Simulation summary

formula, symmetry, system, functional, result, experimental value
Mg3P2, Pn-3m, "(111) surface, 10.4 Å film", HSE06@PBE, calculated band gap 2.06 eV, bulk Mg3P2 (Ia-3): band gap 1.6 eV (approximate value)
monoclinic H4CdZnO4, #10, -, DFT (LDA), hole mass (harmonic mean over directions) 1.178 m_e, -